First-principles data

At the r2SCAN+SOC level, p-type conduction in LaMgCuP2 in P3m1, #156 (remark: The undoped crystal's own electrons and holes change the coefficient by 10 μV/K or more up to 10¹⁸ per cm³ at 600 K and up to 10¹⁹ at 900 K, and the second set's often at heavier doping and lower temperature too. Those values hang on the gap, and on giving electrons and holes the same relaxation time. r2SCAN usually makes a gap too narrow. HSE06 gives these bands a gap of 1.03 eV) shows a Seebeck coefficient at 600 K (doping 1e+18 per cm³) of 576 μV/K, a Seebeck coefficient at 600 K (doping 1e+19 per cm³) of 399 μV/K, a Seebeck coefficient at 600 K (doping 1e+20 per cm³) of 213 μV/K and a Seebeck coefficient at 600 K (doping 1e+21 per cm³) of 87 μV/K. According to HSE06+SOC, p-type conduction in La2Te4O11 in C2/c, #15 has a Seebeck coefficient at 600 K (doping 1e+18 per cm³) of 669 μV/K, a Seebeck coefficient at 600 K (doping 1e+19 per cm³) of 471 μV/K, a Seebeck coefficient at 600 K (doping 1e+20 per cm³) of 276 μV/K and a Seebeck coefficient at 600 K (doping 1e+21 per cm³) of 108 μV/K. At the HSE06+SOC level, CB electrons in SrSbF5 in Pbcm, #57 shows a Seebeck coefficient at 600 K (doping 1e+18 per cm³) of -618 μV/K, a Seebeck coefficient at 600 K (doping 1e+19 per cm³) of -422 μV/K, a Seebeck coefficient at 600 K (doping 1e+20 per cm³) of -238 μV/K and a Seebeck coefficient at 600 K (doping 1e+21 per cm³) of -88 μV/K. At the HSE06+SOC level, p-type conduction in Ag2GeS3 in Cc, #9 shows a Seebeck coefficient at 600 K (doping 1e+18 per cm³) of 715 μV/K, a Seebeck coefficient at 600 K (doping 1e+19 per cm³) of 517 μV/K, a Seebeck coefficient at 600 K (doping 1e+20 per cm³) of 322 μV/K and a Seebeck coefficient at 600 K (doping 1e+21 per cm³) of 141 μV/K. At the r2SCAN+SOC level, p-type conduction in CuBe2GaSe4 in I-42m, #121 shows a Seebeck coefficient at 600 K (doping 1e+18 per cm³) of 657 μV/K, a Seebeck coefficient at 600 K (doping 1e+19 per cm³) of 461 μV/K, a Seebeck coefficient at 600 K (doping 1e+20 per cm³) of 275 μV/K and a Seebeck coefficient at 600 K (doping 1e+21 per cm³) of 131 μV/K. At the r2SCAN+SOC level, CB electrons in Ca3Cu2Zn2As4 in P-3m1, #164 (remark: The undoped crystal's own electrons and holes change the coefficient by 10 μV/K or more up to 10¹⁸ per cm³ at 300 K, up to 10¹⁹ at 600 K and up to 10²⁰ at 900 K, and the second set's often at heavier doping and lower temperature too. Those values, of which some even have their sign reversed, hang on the gap, and on giving electrons and holes the same relaxation time. r2SCAN usually makes a gap too narrow. HSE06 gives these bands a gap of 0.61 eV) shows a Seebeck coefficient at 600 K (doping 1e+18 per cm³) of -15 μV/K, a Seebeck coefficient at 600 K (doping 1e+19 per cm³) of -203 μV/K, a Seebeck coefficient at 600 K (doping 1e+20 per cm³) of -212 μV/K and a Seebeck coefficient at 600 K (doping 1e+21 per cm³) of -105 μV/K. According to r2SCAN+SOC, CB electrons in YTaO4 in P2_1/c, #14 has a Seebeck coefficient at 600 K (doping 1e+18 per cm³) of -767 μV/K, a Seebeck coefficient at 600 K (doping 1e+19 per cm³) of -568 μV/K, a Seebeck coefficient at 600 K (doping 1e+20 per cm³) of -370 μV/K and a Seebeck coefficient at 600 K (doping 1e+21 per cm³) of -175 μV/K. According to HSE06+SOC, CB electrons in Sb4Se3 in R-3m, #166 has a Seebeck coefficient at 600 K (doping 1e+18 per cm³) of 35 μV/K, a Seebeck coefficient at 600 K (doping 1e+19 per cm³) of 36 μV/K, a Seebeck coefficient at 600 K (doping 1e+20 per cm³) of 32 μV/K and a Seebeck coefficient at 600 K (doping 1e+21 per cm³) of -63 μV/K. According to r2SCAN+SOC, CB electrons in KPF6 in R-3, #148 has a Seebeck coefficient at 600 K (doping 1e+18 per cm³) of -519 μV/K, a Seebeck coefficient at 600 K (doping 1e+19 per cm³) of -323 μV/K and a Seebeck coefficient at 600 K (doping 1e+20 per cm³) of -143 μV/K. According to r2SCAN+SOC, CB electrons in IrAsSe in Pca2_1, #29 has a Seebeck coefficient at 600 K (doping 1e+18 per cm³) of -545 μV/K, a Seebeck coefficient at 600 K (doping 1e+19 per cm³) of -349 μV/K, a Seebeck coefficient at 600 K (doping 1e+20 per cm³) of -171 μV/K and a Seebeck coefficient at 600 K (doping 1e+21 per cm³) of -99 μV/K. At the HSE06+SOC level, holes in Cu4TiSe4 in I-42m shows a Seebeck coefficient at 600 K (doping 1e+18 per cm³) of 720 μV/K, a Seebeck coefficient at 600 K (doping 1e+19 per cm³) of 522 μV/K, a Seebeck coefficient at 600 K (doping 1e+20 per cm³) of 331 μV/K and a Seebeck coefficient at 600 K (doping 1e+21 per cm³) of 169 μV/K. At the HSE06+SOC level, electrons in β-SeO2 in Pmc21 shows a Seebeck coefficient at 600 K (doping 1e+18 per cm³) of -710 μV/K, a Seebeck coefficient at 600 K (doping 1e+19 per cm³) of -512 μV/K, a Seebeck coefficient at 600 K (doping 1e+20 per cm³) of -316 μV/K and a Seebeck coefficient at 600 K (doping 1e+21 per cm³) of -141 μV/K. At the HSE06+SOC level, CB electrons in MgHgS2 in R3m, #160 shows a Seebeck coefficient at 600 K (doping 1e+18 per cm³) of -356 μV/K, a Seebeck coefficient at 600 K (doping 1e+19 per cm³) of -172 μV/K and a Seebeck coefficient at 600 K (doping 1e+20 per cm³) of -54 μV/K. According to r2SCAN+SOC, CB electrons in Pb2TeO5 in C2/c, #15 has a Seebeck coefficient at 600 K (doping 1e+18 per cm³) of -556 μV/K, a Seebeck coefficient at 600 K (doping 1e+19 per cm³) of -359 μV/K, a Seebeck coefficient at 600 K (doping 1e+20 per cm³) of -178 μV/K and a Seebeck coefficient at 600 K (doping 1e+21 per cm³) of -73 μV/K. According to hybrid DFT (HSE06), CB electrons in Tb2O2Te in I4/mmm, #139 has a Seebeck coefficient at 600 K (doping 1e+18 per cm³) of -685 μV/K, a Seebeck coefficient at 600 K (doping 1e+19 per cm³) of -487 μV/K, a Seebeck coefficient at 600 K (doping 1e+20 per cm³) of -288 μV/K and a Seebeck coefficient at 600 K (doping 1e+21 per cm³) of -93 μV/K. At the r2SCAN+SOC level, electrons in TlBiS2 in R-3m (remark: The undoped crystal's own electrons and holes change the coefficient by 10 μV/K or more up to 10¹⁹ per cm³ at 600 K and up to 10¹⁹ at 900 K, and the second set's often at heavier doping and lower temperature too. Those values hang on the gap, and on giving electrons and holes the same relaxation time. r2SCAN usually makes a gap too narrow. HSE06 gives these bands a gap of 0.27 eV) shows a Seebeck coefficient at 600 K (doping 1e+18 per cm³) of -124 μV/K, a Seebeck coefficient at 600 K (doping 1e+19 per cm³) of -212 μV/K and a Seebeck coefficient at 600 K (doping 1e+20 per cm³) of -125 μV/K. At the HSE06+SOC level, electrons in YSc3(BO3)4 in P-1 shows a Seebeck coefficient at 600 K (doping 1e+18 per cm³) of -703 μV/K, a Seebeck coefficient at 600 K (doping 1e+19 per cm³) of -505 μV/K, a Seebeck coefficient at 600 K (doping 1e+20 per cm³) of -312 μV/K and a Seebeck coefficient at 600 K (doping 1e+21 per cm³) of -143 μV/K. According to r2SCAN+SOC, CB electrons in BeCdSn2As4 in I-4, #82 (remark: The undoped crystal's own electrons and holes change the coefficient by 10 μV/K or more up to 10¹⁸ per cm³ at 900 K, and the second set's often at heavier doping and lower temperature too. Those values hang on the gap, and on giving electrons and holes the same relaxation time. r2SCAN usually makes a gap too narrow. HSE06 gives these bands a gap of 0.77 eV) has a Seebeck coefficient at 600 K (doping 1e+18 per cm³) of -330 μV/K, a Seebeck coefficient at 600 K (doping 1e+19 per cm³) of -202 μV/K and a Seebeck coefficient at 600 K (doping 1e+20 per cm³) of -109 μV/K. At the HSE06+SOC level, CB electrons in KNO3-III shows a Seebeck coefficient at 600 K (doping 1e+18 per cm³) of -721 μV/K, a Seebeck coefficient at 600 K (doping 1e+19 per cm³) of -523 μV/K, a Seebeck coefficient at 600 K (doping 1e+20 per cm³) of -326 μV/K and a Seebeck coefficient at 600 K (doping 1e+21 per cm³) of -143 μV/K. At the r2SCAN+SOC level, holes in CuGaSeS in Cc (remark: The undoped crystal's own electrons and holes change the coefficient by 10 μV/K or more up to 10¹⁸ per cm³ at 900 K, and the second set's often at heavier doping and lower temperature too. Those values hang on the gap, and on giving electrons and holes the same relaxation time. r2SCAN usually makes a gap too narrow. HSE06 gives these bands a gap of 1.72 eV) shows a Seebeck coefficient at 600 K (doping 1e+18 per cm³) of 629 μV/K, a Seebeck coefficient at 600 K (doping 1e+19 per cm³) of 433 μV/K, a Seebeck coefficient at 600 K (doping 1e+20 per cm³) of 254 μV/K and a Seebeck coefficient at 600 K (doping 1e+21 per cm³) of 127 μV/K. According to r2SCAN+SOC, CB electrons in Rb2AgNbS4 in Fddd, #70 has a Seebeck coefficient at 600 K (doping 1e+18 per cm³) of -765 μV/K, a Seebeck coefficient at 600 K (doping 1e+19 per cm³) of -566 μV/K, a Seebeck coefficient at 600 K (doping 1e+20 per cm³) of -368 μV/K and a Seebeck coefficient at 600 K (doping 1e+21 per cm³) of -168 μV/K. According to HSE06+SOC, holes in W3MoSe4S4 in P-6m2 has a Seebeck coefficient at 600 K (doping 1e+18 per cm³) of 479 μV/K, a Seebeck coefficient at 600 K (doping 1e+19 per cm³) of 283 μV/K, a Seebeck coefficient at 600 K (doping 1e+20 per cm³) of 117 μV/K and a Seebeck coefficient at 600 K (doping 1e+21 per cm³) of 61 μV/K. According to HSE06+SOC, CB electrons in In2GaAlTe4 in C2, #5 has a Seebeck coefficient at 600 K (doping 1e+18 per cm³) of -648 μV/K, a Seebeck coefficient at 600 K (doping 1e+19 per cm³) of -467 μV/K, a Seebeck coefficient at 600 K (doping 1e+20 per cm³) of -274 μV/K and a Seebeck coefficient at 600 K (doping 1e+21 per cm³) of -90 μV/K. At the r2SCAN+SOC level, p-type conduction in Ag3BO3 in R-3c, #167 (remark: The undoped crystal's own electrons and holes change the coefficient by 10 μV/K or more up to 10¹⁸ per cm³ at 900 K, and the second set's often at heavier doping and lower temperature too. Those values hang on the gap, and on giving electrons and holes the same relaxation time. r2SCAN usually makes a gap too narrow. HSE06 gives these bands a gap of 2.20 eV) shows a Seebeck coefficient at 600 K (doping 1e+18 per cm³) of 773 μV/K, a Seebeck coefficient at 600 K (doping 1e+19 per cm³) of 574 μV/K, a Seebeck coefficient at 600 K (doping 1e+20 per cm³) of 376 μV/K and a Seebeck coefficient at 600 K (doping 1e+21 per cm³) of 177 μV/K. According to HSE06+SOC, CB electrons in Y2Ge2O7 in P4_32_12, #96 has a Seebeck coefficient at 600 K (doping 1e+18 per cm³) of -484 μV/K, a Seebeck coefficient at 600 K (doping 1e+19 per cm³) of -289 μV/K and a Seebeck coefficient at 600 K (doping 1e+20 per cm³) of -119 μV/K. According to r2SCAN+SOC, holes in Yb2CdSb2 in Cmc21 (remark: The undoped crystal's own electrons and holes change the coefficient by 10 μV/K or more up to 10²¹ per cm³ at 300 K, up to 10²¹ at 600 K and up to 10²¹ at 900 K, and the second set's often at heavier doping and lower temperature too. Those values, of which some even have their sign reversed, hang on the overlap, and on giving electrons and holes the same relaxation time. r2SCAN can close a real gap. HSE06 gives these bands no gap; The holes are so heavy that they may hop rather than move in bands, which the calculation assumes) has a Seebeck coefficient at 600 K (doping 1e+18 per cm³) of -74 μV/K, a Seebeck coefficient at 600 K (doping 1e+19 per cm³) of -75 μV/K, a Seebeck coefficient at 600 K (doping 1e+20 per cm³) of -76 μV/K and a Seebeck coefficient at 600 K (doping 1e+21 per cm³) of -85 μV/K. At the r2SCAN+SOC level, p-type conduction in YScIn2O6 in R3, #146 shows a Seebeck coefficient at 600 K (doping 1e+18 per cm³) of 847 μV/K, a Seebeck coefficient at 600 K (doping 1e+19 per cm³) of 649 μV/K, a Seebeck coefficient at 600 K (doping 1e+20 per cm³) of 450 μV/K and a Seebeck coefficient at 600 K (doping 1e+21 per cm³) of 253 μV/K. At the HSE06+SOC level, CB electrons in CaPtTeO6 in P312, #149 shows a Seebeck coefficient at 600 K (doping 1e+18 per cm³) of -744 μV/K, a Seebeck coefficient at 600 K (doping 1e+19 per cm³) of -546 μV/K, a Seebeck coefficient at 600 K (doping 1e+20 per cm³) of -350 μV/K and a Seebeck coefficient at 600 K (doping 1e+21 per cm³) of -171 μV/K. At the HSE06+SOC level, CB electrons in InGaN2 in Pmc2_1, #26 shows a Seebeck coefficient at 600 K (doping 1e+18 per cm³) of -332 μV/K, a Seebeck coefficient at 600 K (doping 1e+19 per cm³) of -153 μV/K and a Seebeck coefficient at 600 K (doping 1e+20 per cm³) of -47 μV/K. According to HSE06+SOC, p-type conduction in Mg2TeO5 in C2/c, #15 has a Seebeck coefficient at 600 K (doping 1e+18 per cm³) of 784 μV/K, a Seebeck coefficient at 600 K (doping 1e+19 per cm³) of 585 μV/K, a Seebeck coefficient at 600 K (doping 1e+20 per cm³) of 387 μV/K and a Seebeck coefficient at 600 K (doping 1e+21 per cm³) of 194 μV/K. According to HSE06+SOC, electrons in ZnRe2O8 in P-3m1 has a Seebeck coefficient at 600 K (doping 1e+18 per cm³) of -812 μV/K, a Seebeck coefficient at 600 K (doping 1e+19 per cm³) of -614 μV/K, a Seebeck coefficient at 600 K (doping 1e+20 per cm³) of -415 μV/K and a Seebeck coefficient at 600 K (doping 1e+21 per cm³) of -217 μV/K. At the r2SCAN+SOC level, electrons in orthorhombic CaTiO3 in Pnma shows a Seebeck coefficient at 600 K (doping 1e+18 per cm³) of -737 μV/K, a Seebeck coefficient at 600 K (doping 1e+19 per cm³) of -539 μV/K, a Seebeck coefficient at 600 K (doping 1e+20 per cm³) of -343 μV/K and a Seebeck coefficient at 600 K (doping 1e+21 per cm³) of -158 μV/K.